Computed values

Al4CuNi(10-10) surface in P-3m1, #164, 9.8 Å thick film; MS0; electron work function 4.10 eV
Pt2GaSi in P21/m, (001) surface, 18.7 Å film; DFT-PBEsol; electron work function 4.21 eV
IrLaCa2(100) surface in Pnma, #62, 11.3 Å thick film; vdW-DF-cx; electron work function 1.86 eV
CoHf3Ge2(100) surface in Pnma, #62, 10.5 Å thick film; DFT-HSE06; electron work function 4.15 eV
Cr2Rh5 in C2/c, (001) surface, 10.1 Å film; DFT-r2SCAN (remark: doubtful); electron work function 4.33 eV
RaCoN3 in C2/m, (010) surface, 6.7 Å film; DFT-PBEsol; electron work function 2.57 eV
PtRhMo(110) surface in I4mm, #107, 7.7 Å thick film; r²SCAN+SOC; electron work function 4.85 eV
Zr5Zn in P4/mmm, (110) surface, 6.7 Å film; DFT-PBEsol; electron work function 3.97 eV
Ga2RhSr6(10-10) surface in P-62m, #189, 15.3 Å thick film; DFT-PBEsol; electron work function 2.58 eV
Ca3ZnAl3Sn2 in P-62m, (10-10) surface, 6.3 Å film; DFT (LDA); electron work function 3.56 eV
CrW, (001)-oriented film, ~13 Å thick ({110} of the parent cubic lattice), outermost Cr replaced by Ti; DFT-r2SCAN; electron work function 4.99 eV
Sc5SbSe4(100) surface in Immm, #71, 11.0 Å thick film; DFT-PBEsol; electron work function 3.43 eV